First-principles data

1. AlN(0001), with three F for every four top Al atoms, surface Al atom (bonded to 3 N, and to N of the adsorbate; 1.6 Å below the adsorbate-free surface's top heavy atom) beside intact adsorbed SiMe3(NMe2), coverage 1.00 per nm²: r²SCAN ΔSCF on r²SCAN+rVV10 geometries (remark: its lab check passed, but had no case like this; the slab has an unscreened polarization field; the slab's own field lowers the top's lines by roughly 0.55 eV against the substrate's; a bond of the surface opens) core-level Al 2p3/2 binding-energy shift (relative to the substrate's own line) 0.38 eV, initial-state part of the Al 2p3/2 shift (relative to the substrate's own line) 0.34 eV
2. amorphous Al2O3 surface at a coverage of 7.2 F atoms per nm², surface Al atom (bonded to 4 O and F, and to O of the adsorbate; 1.8 Å below the adsorbate-free surface's top heavy atom) beside intact adsorbed H2O2, adsorption density 0.90 nm⁻²: PBEsol ΔSCF on r²SCAN+rVV10 geometries (remark: its lab check passed, but had no case like this; one small patch, and a learned potential made the glass; the surface is metastable, as it has a lower form; a bond of the surface opens) core-level Al 2p3/2 binding-energy shift (relative to the substrate's own line) 0.64 eV
3. pristine monoclinic HfO2(001), Al atom (bonded to 3 Cl, and to 2 O of the surface) of intact adsorbed AlCl3, adsorption density 0.95 nm⁻²: r²SCAN ΔSCF on r²SCAN+rVV10 geometries (remark: not checked against measurements; the surface is metastable, as it has a lower form; at best metastable, as a reacted form is lower) core-level Al 2p3/2 binding-energy shift (relative to Al bonded to 3 Cl in gaseous AlCl3) -2.82 eV, initial-state part of the Al 2p3/2 shift (relative to Al bonded to 3 Cl in gaseous AlCl3) -1.47 eV, final-state (screening) part of the Al 2p3/2 shift (relative to Al bonded to 3 Cl in gaseous AlCl3) -1.35 eV